First-principles data

Ni₂GeSi(010) surface (Pmn2₁, no. 31), 10.8 Å film by PBE → DOS near EF (about ±0.2 eV) 0.457 states/eV per atom